{"formula": "second activated complex formed as F⁻ breaks the Si–Ge bond of SiH(GeH3)(OH)-GeH3 (a cluster mimicking SiGe) in aqueous solution", "case": "3 further explicit waters, etchant at 1 mol/L, associative path; at this point: Si-Ge breaks", "xc": "ωB97M-V/SMD//B3LYP-D4", "Si-Ge Wiberg bond order (bond to the leaving group)": 0.31, "IAO partial charge of the central Si [e]": 1.20, "IAO charge q(Ge) of the leaving atom [e]": -0.27}